Compound, Symmetry, System, Method, Remark, Result
cubic C(110)/orthorhombic MgSiN2(010) heterojunction, -, -, r²SCAN+rVV10 with HSE06 band edges, -, ΔE_v (C relative to MgSiN2) 1.92 eV; ΔE_c (C relative to MgSiN2) 1.63 eV
"tetragonal SrWO4(001)/sulvanite-type Cu3VSe4(110), lattice match 2", -, -, r²SCAN+rVV10, -, W_sep 0.475 J m-2; minimum interfacial distance 1.92 Å; interface dipole potential step ΔV -0.650 eV
tetragonal BAsO4(100)/tetragonal BaAl2Te4(100), -, -, r²SCAN+rVV10, -, W_sep 0.194 J m-2; minimum interfacial distance 3.01 Å; interface dipole potential step ΔV -0.183 eV
"fcc Au(100)/hexagonal InN(10-10), lattice match 2", -, -, r²SCAN+rVV10, -, minimum interfacial distance 2.16 Å; interface dipole potential step ΔV 0.313 eV
HoCoNi2B2(131) slab, Cmmm, non-spin-polarized, LDA, -, E_vac − E_F 4.39 eV
Pm-3m LaB6(111) on P-3m1 MgBr2(0001), -, -, r²SCAN+rVV10, this method failed a lab check: work of separation, W_sep 0.256 J m-2
interface of In0.25Ga0.75N with Al0.5Ga0.5N (substrate: ZnO(0001)), -, -, HSE06+SOC, this method failed a lab check: barrier for holes, ΔE_v (In0.25Ga0.75N relative to Al0.5Ga0.5N) 0.451 eV
TaW3, Immm, -, r²SCAN, -, formation energy per atom -0.09 eV/atom